Computed values

compound, space group, case, method, remark, electronic density of states near the Fermi level (within about 0.2 eV) [states/eV per atom]
ScTe, "P63/mmc, No. 194", +3% [0001] uniaxial strain, DFT (PBEsol), "doubtful: the average over energy may be far from the value at the Fermi level itself, and can even change the other way", 0.585